NaLi8NSe3 (space group Pm-3m) by DFT (r2SCAN) → Bader volume averaged over Na sites 8.2 Å³, Bader volume averaged over Li sites 3.6 Å³, Bader volume averaged over N sites 31.1 Å³, Bader volume averaged over Se sites 42.1 Å³
Pd5Zn2In intermetallic (space group I4/mmm) by DFT (r2SCAN) → Bader volume averaged over Pd sites 16.5 Å³, Bader volume averaged over Zn sites 10.9 Å³, Bader volume averaged over In sites 15.1 Å³
rhodium iridium boride (RhIr5B4) (space group C2/m) by DFT (r2SCAN) → Bader volume averaged over Rh sites 13.1 Å³, Bader volume averaged over Ir sites 15.8 Å³, Bader volume averaged over B sites 6.1 Å³
Ti3CuC (space group Cmcm) by DFT (r2SCAN) → Bader volume averaged over Ti sites 11.0 Å³, Bader volume averaged over Cu sites 21.0 Å³, Bader volume averaged over C sites 13.6 Å³
C4H4Li2O6 (space group C222_1) by r²SCAN+rVV10 → Bader volume averaged over Li sites 3.1 Å³, Bader volume averaged over H sites 4.2 Å³, Bader volume averaged over C sites 5.5 Å³, Bader volume averaged over O sites 17.1 Å³
Ba3Au3Zn intermetallic (space group C2/m) by DFT (r2SCAN) → Bader volume averaged over Ba sites 29.7 Å³, Bader volume averaged over Au sites 36.3 Å³, Bader volume averaged over Zn sites 21.8 Å³
Na4CaFe4(PO4)6 (space group C2) by r²SCAN+U → Bader volume averaged over Na sites 8.4 Å³, Bader volume averaged over Ca sites 11.6 Å³, Bader volume averaged over Fe sites 7.8 Å³, Bader volume averaged over P sites 2.8 Å³, Bader volume averaged over O sites 14.6 Å³
Sr2FeAs2O6 (space group C2/m) by r²SCAN+U → Bader volume averaged over Sr sites 16.4 Å³, Bader volume averaged over Fe sites 10.7 Å³, Bader volume averaged over As sites 14.1 Å³, Bader volume averaged over O sites 14.2 Å³
strontium indium tantalum oxide (SrInTaO5) (space group C2/c) by DFT (r2SCAN) → Bader volume averaged over Sr sites 17.8 Å³, Bader volume averaged over In sites 14.8 Å³, Bader volume averaged over Ta sites 9.0 Å³, Bader volume averaged over O sites 15.6 Å³
lanthanum rhodium germanide (La2RhGe3) (space group P6/mmm) by DFT (r2SCAN) → Bader volume averaged over La sites 22.5 Å³, Bader volume averaged over Rh sites 24.0 Å³, Bader volume averaged over Ge sites 22.8 Å³
rhombohedral PuGa3 by DFT (r2SCAN) → Bader volume averaged over Pu sites 21.2 Å³, Bader volume averaged over Ga sites 18.8 Å³
C8H12CuN6O8 (space group P21/c) by r²SCAN+rVV10 → Bader volume averaged over Cu sites 9.3 Å³, Bader volume averaged over C sites 9.3 Å³, Bader volume averaged over O sites 15.2 Å³, Bader volume averaged over N sites 10.7 Å³, Bader volume averaged over H sites 4.1 Å³
BaAg7Zn5 intermetallic (space group Imm2) by DFT (r2SCAN) → Bader volume averaged over Ba sites 24.2 Å³, Bader volume averaged over Ag sites 19.5 Å³, Bader volume averaged over Zn sites 15.2 Å³
PtCu6Ga2 intermetallic (space group C2/c) by DFT (r2SCAN) → Bader volume averaged over Pt sites 18.9 Å³, Bader volume averaged over Cu sites 11.9 Å³, Bader volume averaged over Ga sites 12.2 Å³
lithium indium chromium chloride (LiIn2CrCl6) (space group Fm-3m) by r²SCAN+U → Bader volume averaged over Li sites 3.7 Å³, Bader volume averaged over In sites 29.0 Å³, Bader volume averaged over Cr sites 9.0 Å³, Bader volume averaged over Cl sites 27.6 Å³
V2Rh3Pt3 intermetallic (space group Pm) by DFT (r2SCAN) → Bader volume averaged over V sites 9.0 Å³, Bader volume averaged over Rh sites 14.6 Å³, Bader volume averaged over Pt sites 16.8 Å³
FrGa(SO4)2 (space group P-3) by DFT (r2SCAN) → Bader volume averaged over Fr sites 40.9 Å³, Bader volume averaged over Ga sites 6.7 Å³, Bader volume averaged over S sites 3.5 Å³, Bader volume averaged over O sites 15.3 Å³
gold rhodium tin sulfide (AuRhSnS3) (space group Cmcm) by DFT (r2SCAN) → Bader volume averaged over Au sites 26.8 Å³, Bader volume averaged over Rh sites 14.2 Å³, Bader volume averaged over Sn sites 18.5 Å³, Bader volume averaged over S sites 21.0 Å³
Rb3KVCl6 (space group R-3c) by r²SCAN+U+rVV10 → Bader volume averaged over Rb sites 27.3 Å³, Bader volume averaged over K sites 20.5 Å³, Bader volume averaged over V sites 11.6 Å³, Bader volume averaged over Cl sites 32.9 Å³
Ba5Sb3H (space group I4/mcm) by r²SCAN+rVV10 → Bader volume averaged over Ba sites 31.2 Å³, Bader volume averaged over Sb sites 56.4 Å³, Bader volume averaged over H sites 14.2 Å³
Fe2Ni5Ir2 intermetallic (space group C2/m) by DFT (r2SCAN) → Bader volume averaged over Fe sites 10.1 Å³, Bader volume averaged over Ni sites 11.0 Å³, Bader volume averaged over Ir sites 16.0 Å³
Ti2CuAu2 (space group C2/m) by DFT (r2SCAN) → Bader volume averaged over Ti sites 10.9 Å³, Bader volume averaged over Cu sites 14.1 Å³, Bader volume averaged over Au sites 21.7 Å³
lanthanum tungsten oxide (La2WO6) (space group P2/c) by DFT (r2SCAN) → Bader volume averaged over La sites 18.1 Å³, Bader volume averaged over W sites 9.2 Å³, Bader volume averaged over O sites 13.9 Å³
Sr2CoO2Cl2 (space group I4/mmm) by r²SCAN+U → Bader volume averaged over Sr sites 16.8 Å³, Bader volume averaged over Co sites 9.7 Å³, Bader volume averaged over O sites 13.0 Å³, Bader volume averaged over Cl sites 28.0 Å³